Computed values

[DFT (PBEsol)] Ba1 Li6 Zn2 [No. 164]: total magnetic moment per atom = 0.0 μB/atom
[DFT (r2SCAN)] Br3 Ca1 Li1 [No. 44]: volume per atom = 29 Å^3/atom
[DFT (r2SCAN)] Na3VO4 [Pmn21]: mass density = 2.60 g cm⁻³, decomposition energy ΔEd (compound minus competing phases) = -82 meV atom⁻¹, E_coh = 4.75 eV per atom; vs measured: Na3VO4 (cubic): density = 2.722 g/cm³
[r2SCAN+rVV10] In1 Sc1 Si2 Te6 [No. 146]: total magnetic moment per atom = 0.0 μB/atom